Computed values

Within LDA, wurtzite GaN with Mg on 4.17% of the cation sites and Zr on 4.17% of the cation sites (stress-free, one quasi-random Ga44Mg2Zr2N48 cell, single domain) (remark: not checked against measurements) is found to have a piezoelectric constant e33 of 1.00 C/m², a piezoelectric constant e31 of -0.49 C/m², a piezoelectric constant e15 of -0.33 C/m² and a piezoelectric constant e31,f of a clamped film of -0.79 C/m².